Formula & Case & Theory & Remark & Vertical luminescence energy for conduction-band electron capture, initial defect charge +3 [eV] & Vertical absorption energy for exciting a valence band electron to the defect at charge +3 [eV] \\
\hline
ferroelectric orthorhombic HfO$_2$ & nitrogen atom occupying an oxygen lattice site, on the O site with 3 Hf neighbours at a mean 2.10 Å, net spin 0 μB at charge +3 and 1 μB at charge +2 & DD-r2SCAN & it has rearranged away from the named sites; a lower electronic state was found; such values missed their lab check & 0.97 & 5.91 \\